First-principles data

Compound; Symmetry; Case; Method; Remark; Result
orthorhombic ScZr4Tl; Cmmm; -; GGA-PBEsol; -; "density of electronic states g(E) within roughly 0.2 eV on either side of the Fermi level 1.105 states/eV per atom; G_Hill 32.47 GPa; isotropic Young's modulus in the Voigt–Reuss–Hill (VRH) scheme 86.72 GPa; ν_VRH 0.336; aggregate compressional wave velocity VP 4.129 km/s; polycrystalline shear wave velocity 2.055 km/s"
rhombohedral Na5CuSb2; R-3m; -; PET-OMat-S+D3(BJ) (machine-learned potential); -; volume per atom 25 Å³ per atom
rhombohedral CdHfN2; R-3m; -0.8% biaxial strain in the (0001) plane; HSE12; -; "computed direct band gap 3.749 eV; strain energy per atom 2.608 meV atom⁻¹; average in-plane normal stress (+ tensile, − compressive) -4.029 GPa"
tetragonal CuO; P4_2/mmc; +4.5% biaxial strain in the (100) plane, other dimensions held; HSE; -; computed band gap Eg 0.0 eV
cubic Ba4O3; P-43m; -; r²SCAN; -; "lowest zone-centre optic mode frequency (negative when imaginary) 75.01 cm^-1; mean phonon thermal conductivity κph at a temperature of 300 K 5.950 W m-1 K-1; direction-averaged lattice contribution to the thermal conductivity at 300 K with every element isotopically pure 5.984 W m-1 K-1"
Fe2SnGe; P4/mmm; -; vdW-DF3-opt1; -; B0 181 GPa
tetragonal Zr2N; I4_1/amd; +3% biaxial strain in the (001) plane; HSE; -; computed band gap Eg 0.0 eV
orthorhombic Ag3CuNi2Sn2; Amm2; -; GGA-PBEsol; -; Debye temperature ΘD from the average sound velocity 256.1 K
LaTiTaO6; P-31c; -; HSE; -; computed direct band gap 5.305 eV
orthorhombic Zr4CN; Cmmm; +2% biaxial strain in the (010) plane; GGA-PBEsol; -; volume per atom 17 Å³ per atom
orthorhombic GaIn2BP4; Amm2; -; DD-r²SCANH; -; computed band gap Eg 1.0 eV
ZrTaGe2Si2; C2/m; -; GGA-PBEsol; without LO-TO splitting; maximum zone-center phonon frequency (no LO-TO splitting) 283 cm^-1